Task: estimate the r2SCAN meta-GGA result for La$_{2}$MgRh$_{3}$P$_{4}$ [P-4m2, No. 115].
Answer: formation energy -1.19 eV per atom

Task: estimate the r2SCAN meta-GGA result for Y$_{4}$CoCu$_{3}$ [Pmm2, No. 25].
Answer: formation energy -0.18 eV per atom

Task: estimate the r2SCAN meta-GGA result for Y$_{2}$AgSn$_{3}$ [Fmmm, No. 69].
Answer: formation energy -0.47 eV per atom

Q: What does r2SCAN meta-GGA give for Pd3AuZn4 [P4/mmm]?
A: The formation energy is -0.50 eV per atom.

Q: What does r2SCAN meta-GGA give for CuSnSbS$_{4}$ [Imma, No. 74]?
A: The formation energy is -0.34 eV per atom.

Q: What does r2SCAN+rVV10 give for K$_{6}$MnTe$_{4}$ [P6$_{3}$mc, No. 186]?
A: The formation energy is -1.16 eV per atom.

Q: What does r2SCAN meta-GGA give for Cu$_{2}$AlSe$_{2}$S [Cc, No. 9]?
A: The formation energy is -0.63 eV per atom.

Q: What does r2SCAN meta-GGA give for CeZnTl [P6$_{3}$/mmc, No. 194]?
A: The formation energy is -0.39 eV per atom.